First-principles data

Formula  Space group  Theory  Result
beryllium-doped GaAs with a dopant concentration of 10^18.83 cm⁻³, grown at 1000 °C and anion share 0.25  -  HSE (33% exact exchange) defect energies in mass action  log₁₀ of the hole density in cm⁻³ 18.83; log₁₀ of the charge carried by compensating defects in e per cm³ 13.25; log10 of the solid solubility limit in atoms/cm³ 19.78; μ − μ$_{sat}$ -0.493 eV
CuTaRe$_{2}$S$_{4}$  P-1, no. 2  r2SCAN  formation enthalpy -0.7 eV atom⁻¹